At the r2SCAN+rVV10 level, ScGe2SbTe5 in P3m1 (-1% (0001) biaxial strain) shows a unit-cell parameter a of 4.162 angstrom, a unit-cell parameter c of 17.22 angstrom, a density ρ of 6.105 g/cc, an avg. NN distance r_NN of 2.912 angstrom, a shortest Sc nearest-neighbour distance of 2.868 angstrom and a longest Sc–neighbour distance in the first coordination sphere of 3.018 angstrom.
According to DFT-r2SCAN, Mo5Ni2 in C2/m (pressurized to 6 GPa) has a unit-cell parameter a of 12.32 angstrom, a b-axis length of 2.585 angstrom, a unit-cell parameter c of 6.682 angstrom, a density ρ of 10.13 g/cc, an avg. NN distance r_NN of 2.571 angstrom and a shortest Mo nearest-neighbour distance of 2.568 angstrom.